Simulation summary

Formula	Case	Functional	Remark	Result
the aqueous cleavage of the Nb-N bond of NbO(OH)2-NHNbO(OH)2 (a cluster model of the oxidised surface of a nitride of Nb) by acid hydrolysis with H3O⁺	3 further explicit waters, etchant at 1 mol/L, hydrolysis	ωB97M-V/SMD//B3LYP-D4	this method missed its lab check; rough, as its top isn't a saddle; the metal has fewer neighbors than in many solids, so may react far more easily than its film; the metal may hold too few waters; ωB97M-V's barriers on metals are below measured ones; forms with a further bridge, which can be much lower, were left out	in vacuo electronic energy contribution to the free energy of activation at 25 °C 57.8 kJ/mol; solvation contribution to the Gibbs free energy of activation (implicit solvent, 25 °C) -5.7 kJ/mol; zero-point correction to the Gibbs free energy barrier at 25 °C -14.7 kJ/mol; thermal contribution to the activation enthalpy (excluding zero-point energy) at 25 °C 3.2 kJ/mol; entropic barrier −TΔS‡ at 25 °C -8.9 kJ/mol
the gas-phase dissociative ionization e⁻ + ReOF2 → ReOF⁺ + F + 2 e⁻	-	B2GP-PLYP-D3(BJ)//ωB97X-D3(BJ)	not checked against measurements	thermochemical reaction threshold ΔE(0 K) 14.70 eV
am-SiO2 with a surface OH concentration of 4.1 per nm²	Si atom (bonded to 2 H, and to O of the surface) of intact adsorbed SiH2, adsorbed at an areal density of 0.69/nm²	r2SCAN ΔSCF on r2SCAN+rVV10 geometries	not checked against measurements; one small patch, and a learned potential made the glass; the surface is metastable, as it has a lower form; at best metastable, as a reacted form is lower	Si 2p3/2 XPS peak shift in binding energy, referenced to Si with 2 bonded H neighbours in SiH2 vapour -2.13 eV; ΔBE_initial(Si 2p3/2) vs. Si bonded to 2 H in SiH2(g) -0.61 eV; final-state term of ΔBE(Si 2p3/2) vs. gas-phase SiH2 (reference Si bonded to 2 H) -1.52 eV
clean RuAl(110)	surface Ru atom (bonded to 6 Al and 4 Ru, and to Sn of the adsorbate; level with the adsorbate-free surface's top heavy atom) beside reacted Sn(NMe2)4 (split into C6H18N3Sn (on Al and Ru) and C2H6N (on Al and Ru)), adsorbed at an areal density of 1.00/nm²	r2SCAN+rVV10	other products may be lower	minimum Ru–Al bond length 2.50 Å; max. Ru-Al bond distance 2.63 Å; shortest Ru–Ru bond length 2.89 Å; longest Ru–Ru bond length 3.02 Å; Ru–Sn bond length to the adsorbate 2.53 Å
As dangling-bond defect (Ga2In back-bonded) in the near-interface region of the Al2O3/In0.5Ga0.5As(110) stack	1.0 Å into the In0.5Ga0.5As from interface 1, the upper (110) face of In0.5Ga0.5As against Al2O3, total charge 0, reaction: As• + H2 → As-H + H	r2SCAN+rVV10	one path at one site in one model; the released atom ends up bonded, not free; not checked against measurements	reaction energy from isolated reactants to isolated products 2.55 eV
rutile TiO2 with 1 Be for Ti and 2 F for O in 8 formula units	lowest arrangement found, stress-free, space group Cm, the ideal rutile cell's axes a ≤ b	LDA	the same calculation in PBEsol on the r2SCAN+rVV10 structure missed its lab check	electronic dielectric constant along a 6.09; optical dielectric constant along the b axis 6.00; optical permittivity ε∞ along c 7.30
Cl at the Σ3 (112)[1-10] symmetric tilt grain boundary in fcc Cu	substituting on the most open Cu site, one solute atom per 0.63 nm²	r2SCAN	this method missed its lab check	E_seg vs. substitutional solute in bulk Cu (E_seg < 0: segregation favored) -0.49 eV
gas-phase DEA reaction SiH2(AsH3) + e⁻ → SiH(AsH3)⁻ + H	-	ωB97M-V//ωB97X-D3(BJ)	not checked against measurements; a ground state's spin is unsure	thermochemical reaction threshold ΔE(0 K) 2.60 eV
gaseous GeF3(OH2)	name: aquatrifluorogermanium	ωB97M-V//ωB97X-D3(BJ)	not checked against measurements	EA_ad (anion is a loosely bound fragment complex) 3.99 eV
underdense amorphous InGaZnO4 of density 5.24 g/cm³	O atom (bonded to 2 In and 1 Zn at 1.90 to 2.13 Å), quenched, defect-free, sample ID 5	LAK on r2SCAN geometries	such values missed their lab check; a learned potential made the glass	¹⁷O NMR quadrupolar coupling parameter C_Q 5.02 MHz
substrate-free ZrO2 film 6 cation layers thick, cut parallel to the (100) plane of the monoclinic P21/c crystal	1 NH3 adsorbed on each surface per 28 Å² cell	r2SCAN+rVV10	not checked against measurements	avg. M–NH3 bond length (surface NH3, bound to 1 cation) 2.36 Å; mean Bader charge of surface μ_1-NH3 0.07 e; mean d(M–O_2c) at the surface 2.00 Å; mean net Bader charge of surface O coordinated to 2 metal atoms -1.25 e; mean d(M–O_4c) at the surface 2.24 Å; mean net Bader charge of surface O coordinated to 4 metal atoms -1.38 e
slab model of the orthorhombic Pca21 Hf0.5Zr0.5O2 (101) surface (free-standing, 8 cation layers)	polar axis c, Hf and Zr in alternate planes, at -1.5% biaxial strain, bare, faces named by its polarization as cut	r2SCAN+rVV10	not checked against measurements	longitudinal in-plane stress along the cell's 4.96 Å side in an equally strained bulk crystal (tension taken as positive) -6.52 GPa; in-plane stress σ orthogonal to the 4.96 Å cell vector (bulk reference at the same strain, + tensile, − compressive) -5.91 GPa; magnitude of the in-plane shear stress along the 4.96 Å cell edge in the bulk crystal at the same strain 0.06 GPa